Computed values

| compound | case | theory | remark | energy (enthalpy) relative to AcBbA BcCaB stacking [meV per unit cell] | interlayer separation measured between the facing planes of atoms [Å] |
|---|---|---|---|---|---|
| a bilayer of α-In2Se3 (fourfold side down) on α-In2Se3 (fourfold side up) midway between AcBbA BcCaB and AcBbA CaAbC stacking | under a vertical pressure of 0.5 GPa, sites lettered from the bottom, anions in capitals | rev-vdW-DF2 | not checked against measurements; a layer's own planes slip at some shifts, so it may keep its form only by symmetry; sensitive to the choice of valence shells | 26.64 | 3.075 |